Compound & Space group & System & Method & Result \\
\hline
rhenium cobalt gallium germanide (Re2CoGaGe4) & P-4n2 & - & r2SCAN & largest local moment 1.37 Bohr magnetons; saturation magnetization 0.00 T \\
strontium copper oxide (SrCu2O2) & I41/amd & temperature: 300 & Boltzmann equation in r2SCAN+U & r2SCAN+U BTE lattice thermal conductivity κ_lat at 300 K, averaged over x, y and z 2.84 W m-1 K-1; lattice thermal conductivity along the least conductive direction at 300 K (BTE, r2SCAN+U) 2.75 W m-1 K-1; κ_L,max/κ_L,min at 300 K from the r²SCAN+U phonon BTE 1.10; r2SCAN+U average phonon linewidth-to-frequency ratio at 300 K 4.7 %; fraction of the lattice thermal conductivity from wave-like tunneling at 300 K in r2SCAN with a Hubbard U correction 11 % \\
Ge3N4 & I-43d & (110) facet & r2SCAN & ionization energy 5.78 eV \\
CdGe2Se2 & P-3m1 & - & r2SCAN+rVV10 & net spin moment 0.00 μB per atom \\
magnesium zinc sulfide (Mg2ZnS3) & Imm2 & - & r2SCAN & vertical energy gap from the conduction band edge to the next band up 1.78 eV; minimum splitting between the top two valence bands near the VBM 0.00 eV; lowest hole effective mass in any crystal direction 0.89 m_e; hole effective mass in the heaviest direction 1.88 m_e; magnitude of the exchange splitting of the valence band edge 0.00 eV; splitting between the top two valence bands at the VBM 0.01 eV \\
Sc9W11Ge4Si12 & Pm & - & a learned potential, quasi-harmonic to first order, on a structure that the potential relaxed and DFT didn't & α_L (directional avg., 300 K, ML potential) 6.8 ppm/K; average linear CTE (300–1000 K, MLIP) 7.4 ppm/K; Grüneisen γ (300 K, ML potential) 1.56; thermal pressure coefficient at 300 K from a machine-learning potential 3.60 MPa/K \\
Al2GeSe & P-4m2 & - & HSE06 & valence-band N_v*K* at the HSE06 level 1.5; HSE06 hole effective mass along the lightest direction 0.35 m_e; HSE06-calculated hole mass m_h along the highest-mass direction 0.81 m_e; minimum same-k energy spacing between the topmost valence band and the next near the valence band maximum in HSE06 0.11 eV; assured valence-band Fermi surface complexity factor N_v*K* from HSE06 1.3; assured DOS mass m_d* for holes from HSE06 0.53 m_e \\
ThAsH & P63/mmc & temperature: 300, mass of: As, mass: 30.0 & Boltzmann equation in r2SCAN, with As's mass set to 30 & off-diagonal share of the phonon thermal conductivity at 300 K from r2SCAN Boltzmann transport with one atomic species assigned a different mass 0.12 %; Γ_4ph/Γ_total of heat-carrying phonons at 300 K (r2SCAN, BTE, mass of one element changed) 12.2 %; phonon mean free path at 50% cumulative lattice thermal conductivity at 300 K (BTE, r2SCAN, one element's mass changed) 117.9 nm; r2SCAN phonon thermal conductivity in the a direction at 300 K from Boltzmann transport theory with one element's mass artificially altered 29.75 W m-1 K-1; κ_L along b at 300 K (r2SCAN, phonon BTE, modified mass for one element) 29.75 W m-1 K-1; lattice thermal conductivity along the c axis at 300 K (BTE, r2SCAN, one element's mass modified) 22.25 W m-1 K-1 \\
ScAl3O6 & R3 & - & r2SCAN & cell volume per atom 9.2 Å³/atom \\
Re6RuC & P-6m2 & - & r2SCAN & E_f -0.04 eV per atom \\
Sc8O7 & P4332 & - & r2SCAN & E_f -2.92 eV per atom \\
zinc chloride (ZnCl2) & Ibam & - & r2SCAN+rVV10 & calculated band gap E_g 4.75 eV \\